Calculated properties

Crystal & Space group & Case & Theory & Result \\
\hline
YScGe & I4/mmm & - & GGA-PBEsol & density of states within about 0.2 eV of the Fermi level 1.286 states/eV per atom \\
rhombohedral SmKSe2 & R-3m & uniaxially strained by +1% along [11-20] & r²SCAN & density of states within about 0.2 eV of the Fermi level 0.664 states/eV per atom; mean Fermi velocity 0.916 10⁵ m/s; spin polarisation near the Fermi level 99.97 %; largest spin moment on one atom 5.020 μB \\
cubic titanium (Ti) & Pm-3n & - & AM05 & density of states within about 0.2 eV of the Fermi level 2.427 states/eV per atom; spin polarisation near the Fermi level -14.19 %; largest spin moment on one atom 0.299 μB \\
trigonal Zn2NiSc3 & P-3m1 & - & r²SCAN & density of states within about 0.2 eV of the Fermi level 0.646 states/eV per atom \\